Computed values

1. K3Rb3H4F2 (C2): vdW-DF2 atomic volume 23.7 Å³/atom
2. C18H10Cl2O2S2 (P-1), -1.5% uniaxial strain along [100]: r2SCAN+D3(BJ) (remark: doubtful: the cell isn't fully relaxed) strain energy E_s 0.164 meV/atom, σ_uniaxial (tensile > 0) -0.232 GPa
3. Nb2TaAu2 (I4/mmm), on the lattice of Nb2VAu2: HSE elastic stiffness c33 319.9 GPa, elastic stiffness c44 90.03 GPa, ν (Hill average) 0.353, polycrystalline P-wave velocity 4.841 km s⁻¹, transverse wave speed c_T in a polycrystalline solid 2.306 km s⁻¹, Debye temperature from elastic wave velocities 302.4 K
4. ferroelectric thiourea (thiocarbamide): PBEsol+D3 orientationally averaged effective hole mass (harmonic average) 1.610 m_e